Computed values

When zinc-blende MgSe (space group F-43m, #216) (+0.8% biaxial strain in the (001) plane) is calculated with vdW-DF-C09, the calculated band gap is 2.7 eV. As measured, unstrained MgSe (zinc blende, F-43m) has a band gap of 4.05 eV (300 K).
We ran DFT-PBEsol on Ga2PAs (space group P3m1) (+2.25% shear strain between [11-20] and [1-100]) and found that its energy relative to the unstrained cell is 1.632 meV/atom and its shear stress is 1.089 GPa.